1. GaNdPd [No. 62]: r2SCAN resistivity–mean free path product along the worst axis 25.7 ×10⁻¹⁶ Ω m²
2. Ba2Ga4Pt5 [No. 69]: r2SCAN resistivity–mean free path product along the worst axis 51.0 ×10⁻¹⁶ Ω m²
3. CuGeNi4 [No. 12]: r2SCAN resistivity–mean free path product along the worst axis 9.28 ×10⁻¹⁶ Ω m²
4. Zr3CoAu [C2/m]: r2SCAN resistivity–mean free path product along the worst axis 26.2 ×10⁻¹⁶ Ω m²
5. BaCuGa2Pd [No. 129]: r2SCAN resistivity–mean free path product along the worst axis 31.7 ×10⁻¹⁶ Ω m²
6. InRh3Y4 [No. 123]: r2SCAN resistivity–mean free path product along the worst axis 12.5 ×10⁻¹⁶ Ω m²
7. Ba3EuIr2O9 [No. 15]: r2SCAN resistivity–mean free path product along the worst axis 258 ×10⁻¹⁶ Ω m², current spin polarisation P 97 %
8. chromium sesquiselenide [No. 2]: r2SCAN resistivity–mean free path product along the worst axis 950 ×10⁻¹⁶ Ω m², current spin polarisation P 100 %
9. InLa3Se2 [No. 71]: r2SCAN+rVV10 resistivity–mean free path product along the worst axis 53.5 ×10⁻¹⁶ Ω m²
10. Li6LaPd2 [P4/mmm]: r2SCAN resistivity–mean free path product along the worst axis 20.8 ×10⁻¹⁶ Ω m²
11. Ag2Sr2Zn [No. 12]: r2SCAN resistivity–mean free path product along the worst axis 31.9 ×10⁻¹⁶ Ω m²
12. In3IrLa4 [No. 123]: r2SCAN resistivity–mean free path product along the worst axis 36.9 ×10⁻¹⁶ Ω m², current spin polarisation P -7 %